Calculated properties

RhCo (P-6m2), +1.5% biaxial strain in the (11-20) plane by DFT-r2SCAN (remark: doubtful: it includes the strain energy of another functional's geometry) → E_strain 0.349 meV atom⁻¹
MnSnN2 (C2/m), +0.8% biaxial strain in the (010) plane by MACE-MPA-0 (machine-learned potential) → E_strain 0.812 meV atom⁻¹, mean in-plane stress σ∥ (positive = tensile) 1.339 GPa
beta-bismuth monoiodide, +3% uniaxial deformation along [100] by DFT (LDA) → E_strain 1.529 meV atom⁻¹, σ (uniaxial, tension positive) 0.416 GPa
Au2In3Sb (R3m), +2% biaxial strain in the (0001) plane by DFT-PBEsol (remark: doubtful) → E_strain 5.069 meV atom⁻¹